Simulation summary

Calculations on K2CdThTe2S2 [P2/m] with r²SCAN+D4 (remark: doubtful: the cell and its end members may not have kept one structure) yield a ΔE_mix vs. P2/m K2CdThTe4 and P2/m K2CdThS4 of -5.046 meV atom⁻¹.